Computed values

At the DFT (PBEsol) level, AgCuBr2 in R-3m (on the lattice of AgCuCl2) (remark: doubtful) shows a hole effective mass (harmonic mean over directions) of 0.407 m_0.